DFT results

F6MgZn2 in P4_2/mnm by r²SCAN (remark: without LO-TO splitting) => highest phonon wavenumber at q = 0 (without LO–TO splitting) 538 cm⁻¹
GdMgNaO6W in P2_1, at 300 K by r²SCAN => lattice contribution to the thermal conductivity 4.0 W m⁻¹ K⁻¹, lattice thermal conductivity κl in the absence of isotopic disorder 4.0 W m⁻¹ K⁻¹, phonon thermal conductivity for a grain size of 100 nm 2.6 W m⁻¹ K⁻¹, phononic thermal diffusivity 1.4 mm²/s, CV/V 2.77 MJ/(m³ K), anharmonic phonon linewidth as a percentage of phonon frequency (weighted by heat capacity) 2.5
GaPSiSr2 in P2_1/m by r2SCAN+rVV10 => average frequency weighted by the Sr partial VDOS 108 cm⁻¹, average frequency weighted by the Ga partial VDOS 152 cm⁻¹, average frequency weighted by the Si partial VDOS 217 cm⁻¹, average frequency weighted by the P partial VDOS 252 cm⁻¹
LiNbF6 in R-3 by r²SCAN => atomic volume 13.3 A^3/atom
lithium vanadium fluorophosphate in P-1 by r2SCAN+U and HSE06 => strongest IR peak position 996 cm⁻¹, integrated IR intensity (strongest peak) 1469 km/mol, total intensity of the IR-active modes 6868 km/mol, highest polar LO phonon frequency 1197 cm⁻¹
C8H8CaO8 in P-1, holes in the valence band by r2SCAN + SOC (remark: The holes are so heavy that they may hop rather than move in bands, which the calculation assumes) => S (900 K, doping 1e+18 cm⁻³) 758 μV K⁻¹, S (900 K, doping 1e+19 cm⁻³) 560 μV K⁻¹, S (900 K, doping 1e+20 cm⁻³) 360 μV K⁻¹, S (900 K, doping 1e+21 cm⁻³) 155 μV K⁻¹
Cu3Ga3Se8Si in P-4 by r²SCAN => static dielectric constant κ 10.6
As3Sr2Zn2 in C2/m by r²SCAN => dν/dP of the highest-wavenumber mode 5.5 cm-1/GPa, mode Grüneisen parameter γ(ω_max) 1.25, minimum mode Grüneisen parameter γ_min (ω ≥ 50 cm-1) 0.6, bulk modulus of elasticity 54 GPa
Al7S10 in R32, holes in the valence band by HSE06 + SOC => S (900 K, doping 1e+18 cm⁻³) 771 μV K⁻¹, S (900 K, doping 1e+19 cm⁻³) 573 μV K⁻¹, S (900 K, doping 1e+20 cm⁻³) 374 μV K⁻¹, S (900 K, doping 1e+21 cm⁻³) 175 μV K⁻¹
CaN2Zr in R-3m, n-type conduction by r2SCAN + SOC (remark: The undoped crystal's own electrons and holes change the coefficient by 10 μV/K or more up to 10¹⁸ per cm³ at 900 K, and the second set's often at heavier doping and lower temperature too. Those values hang on the gap, and on giving electrons and holes the same relaxation time. r2SCAN usually makes a gap too narrow. HSE06 gives these bands a gap of 1.38 eV) => S (900 K, doping 1e+18 cm⁻³) -463 μV K⁻¹, S (900 K, doping 1e+19 cm⁻³) -418 μV K⁻¹, S (900 K, doping 1e+20 cm⁻³) -230 μV K⁻¹, S (900 K, doping 1e+21 cm⁻³) -81 μV K⁻¹
MgO12Ru2Sr6 in C2/m by r2SCAN and HSE06 => electronic dielectric constant 4.65, ionic dielectric constant ε_ion 14.1, refraction index 2.16, birefringence 0.112, sub-bandgap reflectance 0.134, electronic polarisability 37.8 Å³ per formula unit
Li5O5Ta in C2/c by r²SCAN => √⟨u²⟩ per Cartesian component for Li at 0 K 0.082 Å, √⟨u²⟩ per Cartesian component for Ta at 0 K 0.028 Å, √⟨u²⟩ per Cartesian component for O at 0 K 0.059 Å